Calculated properties

Mg3OsH6 (No. 9) | r2SCAN meta-GGA | magnetic moment per atom 0.00 μB per atom
Y11Ni6Cd2 (No. 8) | r2SCAN meta-GGA | average volume per atom 23.6 Å³/atom
Ca2Mg3N4 (P63/mmc) | r2SCAN meta-GGA | theoretical density 3.04 g/cm^3 | ΔE vs. competing phases 107 meV/atom | E_coh per atom 3.98 eV per atom
RbMnIO6 (No. 149) | r2SCAN meta-GGA | magnetic moment per atom 0.00 μB per atom